First-principles data

Formula, System, Method, Remark, Result
amorphous-phase InGaZnO4, "In atom (neighbours O at 2.02, 2.05, 2.08, 2.32 and 2.33 Å; nearest metal Ga at 3.13 Å; 5.38 Å from the defect) at an O vacancy (charge +1; the missing O was bonded to 1 Ga and 2 Zn; nearest metals Zn at 1.8 Å, Zn at 2.6 Å, Ga at 3.5 Å, Zn at 3.6 Å and Zn at 3.6 Å)", DFT-r2SCAN, a learned potential made the glass; it may ionize in a larger cell; this form is never the stable one in HSE06, local s spin magnetization inside the PAW sphere 0.001 electrons; p component of the local spin magnetization in the PAW sphere 0.000 electrons; d-orbital spin population in the atom's PAW sphere 0.000 electrons
amorphous In-Ga-Zn-O (In:Ga:Zn = 2:3:1), "O atom (neighbours Ga at 1.84 Å (which has 3 O), Ga at 1.87 Å (5 O), In at 2.10 Å (6 O); 3.12 Å from the defect) at an O vacancy (charge +1; the missing O was bonded to 1 In and 2 Ga; nearest metals Ga at 1.8 Å, Ga at 2.0 Å, In at 2.3 Å, Ga at 3.4 Å and Zn at 3.6 Å)", LAK on r2SCAN geometries, a learned potential made the glass; this form is never the stable one in HSE06, local s spin magnetization inside the PAW sphere 0.005 electrons; p component of the local spin magnetization in the PAW sphere 0.042 electrons
amorphous In-Ga-Zn oxide (In:Ga:Zn = 3:1:2), "O atom (neighbours Zn at 1.83 Å (which has 3 O), In at 2.07 Å (6 O), In at 2.08 Å (5 O); 2.52 Å from the defect) at an O vacancy holding two H (charge +1; as two H on metals; the missing O was bonded to 2 In, 1 Ga and 1 Zn; nearest metals In at 2.1 Å, In at 2.1 Å, Ga at 2.3 Å, Zn at 2.8 Å and Ga at 3.3 Å)", DFT-r2SCAN, a learned potential made the glass; this form is never the stable one in HSE06, local s spin magnetization inside the PAW sphere 0.003 electrons; p component of the local spin magnetization in the PAW sphere 0.123 electrons
amorphous In-Ga-Zn-O (In:Ga:Zn = 5:1:6), "Zn atom (neighbours O at 1.98, 2.02 and 2.05 Å; H at 1.89 Å; nearest metal Zn at 2.82 Å; 1.89 Å from the defect) at an O vacancy holding two H (charge +1; as two H on metals; the missing O was bonded to 4 Zn; nearest metals Zn at 1.8 Å, Zn at 1.9 Å, Zn at 1.9 Å, Zn at 2.1 Å and Ga at 3.5 Å)", DFT-r2SCAN, a learned potential made the glass; the structure isn't a minimum in HSE06; this form is never the stable one in HSE06, local s spin magnetization inside the PAW sphere -0.002 electrons; p component of the local spin magnetization in the PAW sphere 0.009 electrons; d-orbital spin population in the atom's PAW sphere 0.018 electrons
amorphous oxide of Ga and Zn in the atomic ratio 5:1, "Ga atom (neighbours O at 1.84, 1.93, 1.93, 1.94 and 2.15 Å; nearest metal Ga at 2.87 Å; 2.54 Å from the defect) at interstitial H (charge 0; as H on metal; nearest metals Zn at 1.8 Å, Zn at 2.3 Å, Ga at 2.5 Å, Ga at 2.9 Å and Ga at 3.1 Å)", HSE06 on r2SCAN geometries, a learned potential made the glass; this form is never the stable one in HSE06, local s spin magnetization inside the PAW sphere -0.002 electrons; p component of the local spin magnetization in the PAW sphere -0.003 electrons; d-orbital spin population in the atom's PAW sphere 0.000 electrons
amorphous oxide of In and Ga in the atomic ratio 2:1, "In atom (neighbours O at 2.10, 2.15, 2.19, 2.23, 2.25 and 2.27 Å; nearest metal Ga at 2.99 Å; 4.2 Å from the defect) at an O vacancy (charge +1; the missing O was bonded to 4 In; nearest metals In at 2.1 Å, In at 2.1 Å, In at 2.4 Å, In at 2.4 Å and Ga at 3.8 Å)", LAK on r2SCAN geometries, a learned potential made the glass; it may ionize in a larger cell, local s spin magnetization inside the PAW sphere 0.003 electrons; p component of the local spin magnetization in the PAW sphere 0.002 electrons; d-orbital spin population in the atom's PAW sphere 0.001 electrons
amorphous In-Ga-Zn oxide (In:Ga:Zn = 3:2:1), "In atom (neighbours O at 2.07, 2.09, 2.12 and 2.40 Å; nearest metal Ga at 2.92 Å; 2.31 Å from the defect) with the most spin in its sphere at an O vacancy holding one H (charge 0; as H on metal; the missing O was bonded to 3 In; nearest metals In at 2.0 Å, In at 2.3 Å, In at 2.5 Å, In at 3.0 Å and In at 3.5 Å)", LAK on r2SCAN geometries, a learned potential made the glass; it may ionize in a larger cell; this form is never the stable one in HSE06, local s spin magnetization inside the PAW sphere 0.086 electrons; p component of the local spin magnetization in the PAW sphere 0.061 electrons; d-orbital spin population in the atom's PAW sphere 0.007 electrons